At the DFT-r2SCAN level, a substitutional Se impurity at the O site in cubic SnZrBa2O6 (#225) (sublattice concentration 1/24) shows a substitutional energy of 5.54 eV.